YAgZnP2 (space group P3m1, no. 156), gap: HSE06, wavelength: 589, thickness: 500 / r2SCAN with independent particles and HSE06's gap, at long wavelengths / long-wavelength refractive index (IPA): 3.65 / long-wavelength birefringence in the independent-particle approximation: 0.036